Simulation summary

1. Ba3InIr2O9 (P6_3/mmc): r²SCAN magnetic moment 0.00 μB/atom
2. SrAgHg2F8 (I-4m2): r²SCAN magnetic moment 0.08 μB/atom
3. Li5Mn2CrO8 (C2/m): r2SCAN+U magnetic moment 0.00 μB/atom
4. KFePdF6 (P312): r2SCAN+U magnetic moment 0.33 μB/atom
5. La2Co2Ni15 (R-3m): r²SCAN magnetic moment 0.59 μB/atom
6. Ti3ZnGa2 (P4/mmm): r²SCAN magnetic moment 0.00 μB/atom
7. K3Ce2ZrSe6 (C2/m): r2SCAN+rVV10 magnetic moment 0.00 μB/atom
8. V5Cr4Ir (P4/mmm): r²SCAN magnetic moment 0.12 μB/atom
9. U4P3Se (Pmmm): r²SCAN magnetic moment 0.00 μB/atom
10. V6NiPd (Pm-3): r²SCAN magnetic moment 0.00 μB/atom
11. EuYbSn (P6_3/mmc): r²SCAN magnetic moment 2.35 μB/atom
12. LiV4S8 (C2/m): r²SCAN magnetic moment 0.38 μB/atom
13. Tl8USe6 (R-3): r2SCAN+rVV10 magnetic moment 0.00 μB/atom
14. C14H14IMnO6 (P2_1): r2SCAN+rVV10 magnetic moment 0.00 μB/atom
15. Ce4Ni6Al23 (C2/m): r²SCAN magnetic moment 0.00 μB/atom
16. YbMn2SbO6 (P21/c): r2SCAN+U magnetic moment 0.00 μB/atom
17. LaMnOTe2 (C2/m): r²SCAN magnetic moment 0.82 μB/atom
18. CuCoV4O12 (P1): r2SCAN+U magnetic moment 0.00 μB/atom
19. K3GdCl6 (R-3): r2SCAN+rVV10 magnetic moment 0.70 μB/atom
20. Co2PaOsO8 (Cmmm): r2SCAN+U magnetic moment 0.00 μB/atom
21. Ba3Ti20O40 (C2/m): r2SCAN+U magnetic moment 0.03 μB/atom
22. Fr2WI6 (Fm-3m): r2SCAN+U+rVV10 magnetic moment 0.00 μB/atom
23. Gd4BCl5 (C2/m): r2SCAN+rVV10 magnetic moment 0.00 μB/atom
24. Fe2Rh5Ir (I4/mmm): r²SCAN magnetic moment 0.00 μB/atom